Ir2Co2NiAl5, (110) film, about 8 Å thick ({101} on the underlying tetragonal axes) by r²SCAN → density of states within about 0.2 eV of the Fermi level 0.582 states/eV per atom
tetragonal MgPt5Al2 (I4/mmm), (100)-oriented surface, 8.0 Å slab by HSE → density of states within about 0.2 eV of the Fermi level 0.318 states/eV per atom